Simulation summary

## FeIrO3 [R3c]
r2SCAN results
magnetization M: 0.00 Bohr magnetons per atom

## CuGaBr4 [I-4]
PBE results
magnetization M: 0.00 Bohr magnetons per atom

## hexagonal barium silver antimonide (BaAgSb) [No. 194]
HSE06 results
magnetization M: 0.00 Bohr magnetons per atom

## Au3NbTe4 [P-43m]
r²SCAN+rVV10 results
magnetization M: 0.00 Bohr magnetons per atom

## orthorhombic sodium vanadium fluoride (NaVF3) [No. 43]
r²SCAN+rVV10 results
magnetization M: 0.00 Bohr magnetons per atom

## hexagonal cesium gadolinium sulfide (CsGdS2) [No. 194]
PBE results
magnetization M: 0.00 Bohr magnetons per atom

## monoclinic iron titanium vanadium oxide (FeTi2VO7) [No. 9]
r²SCAN+U results
magnetization M: 0.00 Bohr magnetons per atom

## orthorhombic rubidium hydroxide (RbOH) [No. 57]
r2SCAN results
magnetization M: 0.00 Bohr magnetons per atom

## monoclinic BaFe2TeSe2 [No. 6]
r2SCAN results
magnetization M: 0.00 Bohr magnetons per atom

## orthorhombic sodium bifluoride (NaHF2) [No. 43]
PBE results
magnetization M: 0.00 Bohr magnetons per atom

## hexagonal lithium technetium nitride (LiTcN2) [No. 194]
r2SCAN results
magnetization M: 0.00 Bohr magnetons per atom

## L21 ScPd2Ga
r2SCAN results
magnetization M: 0.00 Bohr magnetons per atom